Computed values

## monoclinic Zr<sub>2</sub>Ta<sub>3</sub>Si<sub>4</sub>(010) slab (space group #14), 3.4 Å thick film
r²SCAN results
E<sub>surf</sub>: 2.61 J/m²

## monoclinic Ga<sub>2</sub>Al<sub>3</sub>O<sub>8</sub>(100) slab (space group #12), 13.5 Å thick film
DFT-LDA results
remark: doubtful: it includes the strain energy of another functional's geometry
E<sub>surf</sub>: 1.24 J/m²

## hexagonal Hf<sub>3</sub>Cu<sub>4</sub>Si<sub>2</sub>(10-10) slab (space group #189), 5.4 Å thick film
r²SCAN results
E<sub>surf</sub>: 2.44 J/m²

## rhombohedral Mg<sub>3</sub>Au<sub>2</sub>Ag<sub>2</sub>(11-20) slab (space group #166), 9.2 Å thick film
GGA-PBEsol results
E<sub>surf</sub>: 1.00 J/m²